Simulation summary

Q: What does LAK on r²SCAN geometries give for an O atom (neighbours Zn at 1.94 Å (which has 4 O), Zn at 1.97 Å (4 O), In at 2.16 Å (4 O), In at 2.16 Å (5 O); 2.74 Å from the defect) at an O vacancy holding two H (charge 0; as two H on metals; the missing O was bonded to 1 In, 1 Ga and 1 Zn; nearest metals Ga at 1.9 Å, Zn at 2.3 Å, In at 2.5 Å, Ga at 2.8 Å and Ga at 3.1 Å) in a-InGaZnO4 (remark: such values missed their lab check; a learned potential made the glass; includes a lasting rearrangement of the glass)?
A: The ¹⁷O NMR quadrupolar coupling parameter C_Q is 1.66 MHz and the quadrupolar asymmetry is 0.71.